DFT results

At the PBE+D3(BJ) level, AsSbSe<sub>2</sub>Te (R3m, #160) (remark: doubtful: the k-points may have missed a band edge, or a crossing of bands) shows a theoretical smallest direct gap of 0.277 eV.
At the DFT (LDA) level, LaBiAl<sub>2</sub>O<sub>6</sub> (lanthanum bismuth aluminum oxide) (R32, #155) shows a theoretical smallest direct gap of 2.674 eV.
According to vdW-DF-cx, CaPb2Zr3O9 (Amm2) has a theoretical smallest direct gap of 3.362 eV.
At the rSCAN level, BaSr<sub>2</sub>Ti<sub>2</sub>SnO<sub>9</sub> (P3m1, #156) (+3% (11-20) biaxial strain) shows a theoretical smallest direct gap of 2.947 eV.
At the DFT (PBEsol) level, Li<sub>5</sub>AgCl<sub>6</sub> (lithium silver chloride) (P-3m1, #164) (-4.5% strain applied along the [1-100] axis) shows a theoretical smallest direct gap of 3.344 eV.
According to optB88-vdW, a 2D slab of CaH<sub>4</sub>MgO<sub>4</sub> (using the CaH<sub>4</sub>CdO<sub>4</sub> cell parameters) has a theoretical smallest direct gap of 3.869 eV.
According to HSE06@PBE, ordered Cs<sub>0.5</sub>Na<sub>0.5</sub>F (R-3m, #166) (+1.5% (0001) biaxial strain) has a theoretical smallest direct gap of 7.431 eV.
According to PBEsol0, wurtzite AlAs (P6<sub>3</sub>mc, #186) has a theoretical smallest direct gap of 3.039 eV. As measured, AlAs (zincblende, F-43m) has a smallest direct gap of 3.14 eV (300 K, transmission).
At the PBE+D3(BJ) level, SnO<sub>2</sub> (tin oxide) (P3<sub>2</sub>21, #154) shows a theoretical smallest direct gap of 1.724 eV. In the lab, SnO2 (rutile, P42/mnm) shows a band gap of 3.7 eV.
At the HSE06@PBE level, RbGaF<sub>4</sub> (rubidium gallium fluoride) (I-4m2, #119) (using the CsGaF<sub>4</sub> cell parameters) shows a theoretical smallest direct gap of 7.862 eV.
According to HSE06@PBE, YGaP<sub>2</sub> (yttrium gallium phosphide) (P-4m2, #115) has a theoretical smallest direct gap of 1.357 eV.
At the HSE06@PBE level, a sheet of MoSe2 (+2% biaxial strain in its plane) shows a theoretical smallest direct gap of 1.671 eV.
At the PBE+D3(BJ) level, Cd<sub>7</sub>S<sub>3</sub>Se<sub>2</sub>Te<sub>2</sub> (Imm2, #44) shows a theoretical smallest direct gap of 0.440 eV.
According to PBE+SOC, alpha-GeTe has a theoretical smallest direct gap of 0.485 eV.
According to DFT (PBE), Pb<sub>6</sub>S<sub>5</sub>Se (P-3m1, #164) (+1.5% (0001) biaxial strain) has a theoretical smallest direct gap of 0.496 eV.
According to DFT (PBE), PbSe (lead selenide) (Fm-3m, #225) (using the PbS cell parameters) (remark: doubtful: the gap is so narrow that the bands may be crossed or inverted) has a theoretical smallest direct gap of 0.087 eV. In the lab, unstrained PbSe (rocksalt, Fm-3m) shows a smallest direct gap of 0.29 eV (300 K).